Computed values

formula & symmetry & case & method & remark & result \\
\hline
scandium monosilicide & Cmcm & antisite Si on the Sc sublattice & PBEsol + dilute-defect thermodynamics & not checked against measurements & effective formation energy at 300 °C in the stoichiometric crystal 2.62 eV; apparent defect formation energy at 300 °C, 0.2 at.% excess Sc 6.84 eV; apparent defect formation energy at 300 °C, 0.2 at.% excess Si 0.00 eV \\
calcium disilicide & R-3m & antisite Si on the Ca sublattice & PBEsol + dilute-defect thermodynamics & not checked against measurements & effective formation energy at 300 °C in the stoichiometric crystal 1.27 eV; apparent defect formation energy at 300 °C, 0.2 at.% excess Ca 4.49 eV; apparent defect formation energy at 300 °C, 0.2 at.% excess Si 0.00 eV \\
rhodium monosilicide & P2₁3 & antisite Rh on the Si sublattice & r2SCAN + dilute-defect thermodynamics & not checked against measurements & effective formation energy at 300 °C in the stoichiometric crystal 2.06 eV; apparent defect formation energy at 300 °C, 0.2 at.% excess Rh -0.11 eV; apparent defect formation energy at 300 °C, 0.2 at.% excess Si 4.33 eV \\
Al₅Mo & R-3c & Mo monovacancy & PBEsol + dilute-defect thermodynamics & the same calculation in r2SCAN missed its lab check on diffusion in compounds & effective formation energy at 300 °C in the stoichiometric crystal 1.23 eV; apparent defect formation energy at 300 °C, 0.2 at.% excess Al 0.48 eV; apparent defect formation energy at 300 °C, 0.2 at.% excess Mo 3.07 eV \\
Al₂Y & Fd-3m & Al monovacancy & RPBE + dilute-defect thermodynamics & the same calculation in r2SCAN missed its lab check on diffusion in compounds & effective formation energy at 300 °C in the stoichiometric crystal 1.53 eV; apparent defect formation energy at 300 °C, 0.2 at.% excess Al 2.07 eV; apparent defect formation energy at 300 °C, 0.2 at.% excess Y 0.95 eV \\
cobalt monosilicide & P2₁3 & Co self-interstitial, most stable open-site configuration found, dumbbells excluded & RPBE + dilute-defect thermodynamics & not checked against measurements & effective formation energy at 300 °C in the stoichiometric crystal 4.06 eV; apparent defect formation energy at 300 °C, 0.2 at.% excess Co 3.49 eV; apparent defect formation energy at 300 °C, 0.2 at.% excess Si 5.20 eV \\
Rh2Si & Pnma & Rh vacancy, site of multiplicity 4 and symmetry .m., lowest such form found & RPBE + dilute-defect thermodynamics & the same calculation in r2SCAN missed its lab check on diffusion in compounds & effective formation energy at 300 °C in the stoichiometric crystal 1.33 eV; apparent defect formation energy at 300 °C, 0.2 at.% excess Rh 1.78 eV; apparent defect formation energy at 300 °C, 0.2 at.% excess Si 0.48 eV \\
titanium disilicide & Fddd & Si monovacancy, cell axes in order of increasing length a, b, c & r2SCAN + dilute-defect thermodynamics & this method missed its lab check on diffusion in compounds & effective formation energy at 300 °C in the stoichiometric crystal 2.46 eV; apparent defect formation energy at 300 °C, 0.2 at.% excess Si 3.53 eV; apparent defect formation energy at 300 °C, 0.2 at.% excess Ti 1.68 eV \\
dipalladium silicide & P-62m & Si self-interstitial, Si-Si dumbbell on the Si site, approximately along ⟨001⟩ & PBEsol + dilute-defect thermodynamics & not checked against measurements; the crystal distorts easily, so it may depend on the cell; may depend on the cell's size & effective formation energy at 300 °C in the stoichiometric crystal 0.80 eV; apparent defect formation energy at 300 °C, 0.2 at.% excess Pd 1.98 eV; apparent defect formation energy at 300 °C, 0.2 at.% excess Si 0.00 eV \\
Zr3Al & Pm-3m & Al vacancy & r2SCAN + dilute-defect thermodynamics & this method missed its lab check on diffusion in compounds & effective formation energy at 300 °C in the stoichiometric crystal 2.39 eV; apparent defect formation energy at 300 °C, 0.2 at.% excess Al 3.04 eV; apparent defect formation energy at 300 °C, 0.2 at.% excess Zr 1.75 eV \\
CuAl & C2/m & Cu vacancy, site of multiplicity 4 and symmetry m, lowest such form found, cell with β = 125° & r2SCAN + dilute-defect thermodynamics & this method missed its lab check on diffusion in compounds & effective formation energy at 300 °C in the stoichiometric crystal 0.41 eV; apparent defect formation energy at 300 °C, 0.2 at.% excess Al 0.15 eV; apparent defect formation energy at 300 °C, 0.2 at.% excess Cu 0.63 eV \\
ScAl & Pm-3m & antisite Al on the Sc sublattice & PBEsol + dilute-defect thermodynamics & not checked against measurements & effective formation energy at 300 °C in the stoichiometric crystal 0.99 eV; apparent defect formation energy at 300 °C, 0.2 at.% excess Al 0.00 eV; apparent defect formation energy at 300 °C, 0.2 at.% excess Sc 1.94 eV \\